First-principles data

SevenNet-l3i5 (machine-learned potential) run on rhombohedral Li2O (R-3m), Zn substitutional on Li (ZnLi), +1.6% biaxial strain in the (111) plane, 1/16 doping finished: substitution energy = 2.38 eV
PBE run on C15 Fe2Y, Zr substitutional on Y (ZrY), 1/8 substitution finished: substitution energy = -0.60 eV